gas-phase oxidative addition TaHCp2 + CH4 → TaH2(CH3)Cp2 by transition-state theory with Eckart tunneling on r2SCAN-D4//ωB97X-D3(BJ) (remark: the same calculation in ωB97M-V missed its lab check on rates; needs a change of spin, so may be far slower; may be far slower at low pressure; strong spin-orbit coupling is left out) → decadic logarithm of the infinite-pressure rate coefficient in cm³ s⁻¹ molecule⁻¹ for the singlet route at 100 °C -18.2, decadic logarithm of the infinite-pressure rate coefficient in cm³ s⁻¹ molecule⁻¹ for the singlet route at 200 °C -17.3, decadic logarithm of the infinite-pressure rate coefficient in cm³ s⁻¹ molecule⁻¹ for the singlet route at 300 °C -16.7, decadic logarithm of the infinite-pressure rate coefficient in cm³ s⁻¹ molecule⁻¹ for the singlet route at 400 °C -16.2